* GaAs0.375P0.5Sb0.125/Al0.875Ga0.125As0.5625P0.4375, coherently strained to (001)-oriented GaAs: HSE06 with spin–orbit coupling CBO (Al0.875Ga0.125As0.5625P0.4375 relative to GaAs0.375P0.5Sb0.125) -0.330 eV, VBO (GaAs0.375P0.5Sb0.125 relative to Al0.875Ga0.125As0.5625P0.4375) 0.611 eV, theoretical band gap of GaAs0.375P0.5Sb0.125 1.619 eV, theoretical band gap of Al0.875Ga0.125As0.5625P0.4375 1.901 eV
* FeNi3(111)/NiTiO3(0001): r2SCAN+rVV10 (remark: this method failed a lab check: work of separation) ideal work of separation (W_sep) 1.60 J/m2